a-InGaZnO$_4$ surface at a coverage of 6.9 OH/nm², band of the O-H stretch of hydrogen-bonded OH bonded to Ga and In (one mode per cell) at the reacting site after the step O-H* + O-AlCl2* → (O)2AlCl* + HCl (earlier: AlCl3 monomer binds at O-H and loses Cl as HCl), 1.2 nm² per periodic cell
functional: GGA-PBEsol
remark: such values missed their lab check in r2SCAN+rVV10; one small patch, and a learned potential made the glass; other bonds also changed, which the equation doesn't show; the product may have lower forms
harm. freq.: 2678 cm^-1

surface reaction SiHCl$_3$_ads → SiCl$_3$_ads + H_ads on single-crystal Cu(111)
functional: r²SCAN+rVV10//rev-vdW-DF2
remark: the same calculation in rev-vdW-DF2 missed its lab check
activation energy from the adsorbed reactant: 0.17 eV
energy of the activated complex relative to the reactant in the gas phase: -0.33 eV

gas-phase insertion Si(CH3)3(N(CH3)2) + SiHCl → CH3N(CH3)Si(CH3)2SiHClCH3
functional: ωB97M-V//ωB97X-D3(BJ)
Δ$_r$H(298 K): -177.8 kJ/mol
ΔG of reaction at 100 °C and 1 bar: -114.2 kJ/mol
ΔG of reaction at 200 °C and 1 bar: -96.5 kJ/mol
ΔG of reaction at 300 °C and 1 bar: -78.9 kJ/mol
ΔG of reaction at 400 °C and 1 bar: -61.3 kJ/mol

a single Mg adatom on monolayer 1T-HfS2
functional: rev-vdW-DF2
remark: the same calculation in r2SCAN+rVV10 missed its lab check on barriers
surface migration energy by the hopping mechanism, easiest direction: 0.414 eV

Si(100)-(2×1) with two H atoms per dimer, one at each end, O atom (in C6H14O3V; bonded to C and V; one of 2 alike) of the adsorbed product of the step Si-H* + VO(OiPr)3 → Si-VO(OiPr)2* + iPrOH, surface coverage 0.85 nm⁻²
functional: r²SCAN ΔSCF on r²SCAN+rVV10 geometries
remark: not checked against measurements; the product may have lower forms; less sure, as electrons probably drifted into a level that the hole pulls down
core-level O 1s binding-energy shift (relative to O bonded to C and V in gaseous VO(OiPr)3): -0.64 eV
final-state (screening) part of the O 1s shift (relative to O bonded to C and V in gaseous VO(OiPr)3): -1.52 eV

diamond (C), $\mathrm{Si_{C}}$–$\mathrm{C_{i}}$, charge +1, C1 but nearly Cs symmetry, local vibrational mode: the 2nd highest of 3
functional: r²SCAN
proportion of the vibrational mode's kinetic energy localised on the carbon of the defect: 0.47
fraction of the mode's kinetic energy on one C atom 1.36 Å from the defect C atom: 0.28
fraction of the mode's kinetic energy on one C atom 1.39 Å from the defect C atom: 0.15
fraction of the mode's kinetic energy on one C atom 1.30 Å from the defect C atom: 0.07
angle between ⟨111⟩ and the displacement of the defect C atom: 14 degrees

θ-TaN(0001), with a full layer of NH in the places of the next N, reaction N-Ta(NtBu)(NEt2)2* + NH2 → N-Ta(NtBu)(NEt2)(NEtCHMe)* + NH3 (hydrogen abstraction by a radical; following N-H* + Ta(NtBu)(NEt2)3 → N-Ta(NtBu)(NEt2)2* + HNEt2; the grafted Ta is bonded to one N of the surface), in-plane supercell area 0.89 nm²
functional: r²SCAN+rVV10
remark: not checked against measurements; a structure isn't fully relaxed; its electronic state is in doubt
transition-state energy relative to the separated reactants: -0.22 eV

amorphous In-Ga-Zn oxide (In:Ga:Zn = 3:2:1), In atom (bonded to 7 O at 2.10 to 2.39 Å), defect-free, quenched sample 6
functional: r²SCAN
remark: such values missed their lab check, which had only other elements; a learned potential made the glass
nuclear quadrupole interaction constant C_Q(¹¹⁵In): 184 MHz
quadrupole asymmetry parameter η: 0.19